M-type LuTaO4, Li substituting for Ta (Li_Ta), on 1 of 4 sublattice sites; AM05; calculated width of the largest electronic gap close to E_F 3.425 eV; calculated gap between the highest occupied and lowest unoccupied levels 0.000 eV